DFT results

Q: What does ωB97X-D3(BJ) give for gaseous InCl2(OPh) (name: dichloro(phenoxo)indium)?
A: The zero-point vibrational energy is 2.653 eV.

Q: What does ωB97X-D3(BJ) give for gaseous Mo(NMe2)3 (name: tris(dimethylamido)molybdenum)?
A: The zero-point vibrational energy is 6.665 eV.

Q: What does ωB97X-D3(BJ) give for gaseous Ag(CNMe)⁻ (singlet, in loosely held pieces, anion of: (methyl isocyanide)silver)?
A: The zero-point vibrational energy is 1.243 eV, the lowest harmonic vibrational frequency is 37 cm-1 and the highest harmonic vibrational frequency is 3196 cm-1.

Task: estimate the ωB97X-D3(BJ) result for gaseous W(CO)5(N2) (name: pentacarbonyl(dinitrogen)tungsten).
Answer: zero-point vibrational energy 1.353 eV

Task: estimate the ωB97X-D3(BJ) result for gaseous VOF3⁻ (doublet, anion of: trifluorooxovanadium).
Answer: zero-point vibrational energy 0.236 eV, lowest harmonic vibrational frequency 72 cm-1 and highest harmonic vibrational frequency 1074 cm-1

Q: What does ωB97X-D3(BJ) give for gaseous BHF⁺ (singlet, cation of: fluorohydridoboron)?
A: The zero-point vibrational energy is 0.370 eV.

Task: estimate the ωB97X-D3(BJ) result for gaseous Ta(NH2)⁻ (quartet, anion of: amidotantalum).
Answer: zero-point vibrational energy 0.617 eV

Task: estimate the ωB97X-D3(BJ) result for gaseous VBr4⁺ (singlet, cation of: vanadium tetrabromide).
Answer: zero-point vibrational energy 0.136 eV, lowest harmonic vibrational frequency 90 cm-1 and highest harmonic vibrational frequency 465 cm-1